Calculated properties

compound & space group & functional & remark & TlBiCl4–TlAsCl4 mixing energy (Cmmm endmembers as reference) [meV per atom] \\
\hline
Tl2BiAsCl8 & Immm & SevenNet-l3i5 (machine-learned potential) & doubtful: the cell and its end members may not have kept one structure & 0.104 \\